DFT results

r²SCAN+rVV10 run on isolated slab with 6 metal-atom layers built from bulk ferroelectric Pca21 Hf0.5Zr0.5O2 in the (001) orientation, polar axis along c, alternating Hf/Zr layers, 2 OH⁻ added to the positive face and 2 H⁺ to the negative face per 1×2 cell (53 Å²) (remark: not checked against measurements) finished: average net cation charge from Bader analysis in cation layer 1, counted from the face with positive bound charge = 2.62 e, average net cation charge from Bader analysis in cation layer 2, counted from the face with positive bound charge = 2.66 e, average net cation charge from Bader analysis in cation layer 3, counted from the face with positive bound charge = 2.67 e, average net cation charge from Bader analysis in cation layer 4, counted from the face with positive bound charge = 2.67 e, average net cation charge from Bader analysis in cation layer 5, counted from the face with positive bound charge = 2.67 e, average net cation charge from Bader analysis in cation layer 6, counted from the face with positive bound charge = 2.62 e
optB88-vdW//rev-vdW-DF2 run on the reaction SiCl2N(CH3)2* → N(CH3)2* + SiCl2* on Si-terminated Mo3Si(110) (remark: the same calculation in rev-vdW-DF2 missed its lab check) finished: forward barrier Ea,fwd, referenced to the adsorbed reactant = 0.62 eV
PBEsol run on Pca2_1 Hf0.5Zr0.5O2:(La,Ti) with 6.25% La and 3.12% Ti on the cation sublattice and 1.56% charge-compensating V_O on the O sublattice, no applied stress, one SQS realization with cell contents Zr15Hf14La2TiO63 (remark: not checked against measurements) finished: direction-averaged optical permittivity = 5.37
transition-state theory on r²SCAN+rVV10 run on amorphous WO3 slab with a surface OH density of 4.1 per nm², modeling the native oxide on tungsten, reaction O-H* + HfCp2Cl2 → O-Hf(C5H5)2Cl* + HCl (HfCp2Cl2 = dichlorobis(cyclopentadienyl)hafnium), at a gas pressure of 10 Pa, in a 1.46 nm² simulation cell (remark: not checked against measurements; a structure isn't fully relaxed; one patch of a glass that a learned potential made) finished: Arrhenius activation energy for desorption of the gaseous product at 250 °C = 0.50 eV, log10 of the pre-exponential factor for product desorption in s⁻¹ at 250 °C = 15.3, log10 of the first-order rate constant for desorption of the gaseous product in s⁻¹ at 250 °C = 10.5
PBE0-D3(BJ)/SMD//B3LYP-D4 run on cleavage of the Si–H bond in the silicon cluster model SiH(SiH3)2–H by H3PO4 in aqueous solution, reactants plus 3 explicit H2O, etchant conc. 1 M, direct non-adduct route (remark: this method missed its lab check) finished: ΔG‡ at 25 °C (maximum rise in G from the reactants or any prior minimum) = 103.8 kJ/mol, common logarithm of the transition-state theory (TST) rate per bond per second in 1 molar etchant at 25 °C = -5.4
RPBE//r²SCAN+rVV10 run on clean InAs(110) surface, reaction Ga (adatom) + In (top layer) → Ga (top layer) + In (adatom) (an adatom's exchange into the top layer), slab model with a 1.57 nm² lateral cell (remark: not checked against measurements) finished: energy of reaction = -0.38 eV
r²SCAN-D4//ωB97X-D3(BJ) run on gas-phase dissociative electron attachment e⁻ + MoCp(NH2)2 → MoCp(NH2) + NH2⁻ (remark: not checked against measurements; a ground state's spin is unsure) finished: thermodynamic threshold energy at 0 K = 2.61 eV
CCSD(T)//ωB97X-D3(BJ) run on gas-phase dissociation SiMeBr3 → SiBr3 + CH3 (remark: not checked against measurements) finished: energy required to break the bond at T = 0 K = 3.85 eV
LAK ΔSCF on r²SCAN geometries run on amorphous oxide with a metal composition of In:Ga:Zn = 2:1:1, O atom (neighbours Ga at 1.92 Å (which has 3 O), In at 2.15 Å (5 O), In at 2.23 Å (6 O), In at 2.39 Å (6 O); 3.2 Å from the defect) at an O vacancy (charge 0; the missing O was bonded to 1 In, 1 Ga and 1 Zn; nearest metals Ga at 1.5 Å, In at 1.9 Å, Zn at 2.5 Å, Ga at 3.4 Å and Zn at 3.5 Å) (remark: not checked against measurements; a learned potential made the glass) finished: O 1s XPS binding energy shift vs. the mean over O atoms in the defect-free film = -0.48 eV
r2SCAN run on amorphous oxide with a metal composition of In:Ga:Zn = 3:1:2, O atom (bonded to 2 Ga and 1 Zn; 3.63 Å from the defect) at interstitial H (charge -1; as a hydroxyl; nearest metals Zn at 2.2 Å, In at 2.5 Å, In at 2.7 Å, Ga at 3.3 Å and Ga at 3.3 Å) (remark: such values missed their lab check; a learned potential made the glass; the structure isn't a minimum in HSE06; it may ionize in a larger cell; metals trap two of the electrons, and in HSE06 such forms are almost never as stable as charge +1; includes a lasting rearrangement of the glass; the sign means little, as η is near 1) finished: ¹⁷O QCC (C_Q) = 6.13 MHz, asymmetry ηQ of the quadrupole coupling tensor = 0.92
transition-state theory on optB88-vdW//r²SCAN+rVV10 run on a-TiO2 (4.1 OH/nm²), MoOF4 adsorbed, 1.46 nm² of surface per supercell (remark: not checked against measurements; one patch of a glass that a learned potential made) finished: Arrhenius activation energy of molecular desorption at 250 °C = 1.18 eV, log10 k_des (k_des in s⁻¹) for desorption of the intact molecule at 150 °C = 4.1, log10 k_des (k_des in s⁻¹) for desorption of the intact molecule at 250 °C = 6.8, log10 k_des (k_des in s⁻¹) for desorption of the intact molecule at 350 °C = 8.6, log10 k_des (k_des in s⁻¹) for desorption of the intact molecule at 450 °C = 9.9
rev-vdW-DF2 run on clean Si(001)-2×1, band of the O-H stretch of OH bonded to Si (one mode per cell) at the reacting site after the step H2O(g) → OH* + H* (at the two atoms of one dimer (bare Si and bare Si)), 2.4 nm² cell (remark: not checked against measurements; the product may have lower forms) finished: IR intensity per cell with the field normal to the surface = 11 km/mol
r²SCAN ΔSCF on r²SCAN+rVV10 geometries run on α-cristobalite SiO2(101) with 4.9 single silanols per nm², C atom (in C4H12NOSi; bonded to 3 H and O) of the adsorbed product of the step O-SiMe2(NMe2)* + N2O → O-SiMe(NMe2)(OMe)* + N2 (earlier: SiMe2(NMe2)2 binds at O-H and loses NMe2 as HNMe2), coverage 0.61 per nm² (remark: not checked against measurements; the product may have lower forms) finished: C 1s binding energy shift relative to C bonded to 3 H and one Si in gas-phase SiMe2(NMe2)2 = 2.79 eV, C 1s BE shift (initial-state only, vs. C bound to 3 H and Si in (Me2N)2SiMe2 gas) = 2.99 eV, C 1s final-state shift referenced to C bonded to 3 H and Si in the free Me2Si(NMe2)2 molecule = -0.20 eV
scalar-relativistic MP2 run on isolated system of one neutral sodium atom and one neutral lead atom, pair energy minus the sum of the isolated-atom energies, lowest state found (remark: not checked against measurements; lacks spin-orbit coupling, which matters here) finished: pair interaction energy at an interatomic distance of 2.6 Å = -0.967 eV
r2SCAN run on amorphous oxide with a metal composition of In:Ga:Zn = 1:2:1, In atom (bonded to 4 O; to 5 O without the defect; 1.78 Å from the defect) at an O vacancy (charge +2; the missing O was bonded to 1 In and 2 Ga; nearest metals In at 1.8 Å, Ga at 2.1 Å, Ga at 2.9 Å, Zn at 3.2 Å and Ga at 3.3 Å) (remark: such values missed their lab check, which had only other elements; a learned potential made the glass) finished: quadrupole coupling constant C_Q of ¹¹⁵In = -367 MHz, asymmetry ηQ of the quadrupole coupling tensor = 0.41
r²SCAN with a full core hole run on amorphous oxide with a metal composition of In:Ga:Zn = 5:1:3, O atom (of a hydroxyl; neighbours Zn at 2.03 Å (which has 4 O), Zn at 2.08 Å (4 O), In at 2.28 Å (6 O); H at 0.996 Å; 1.0 Å from the defect) at interstitial H (charge +1; as a hydroxyl; nearest metals Zn at 2.3 Å, Zn at 2.6 Å, In at 2.6 Å, In at 2.6 Å and Ga at 2.8 Å), 1 eV broadening, energies calibrated against the measured ZnO peak (remark: not checked against measurements; a learned potential made the glass) finished: peak photoabsorption cross section in the single-peaked O K-edge spectrum = 1.89 Mb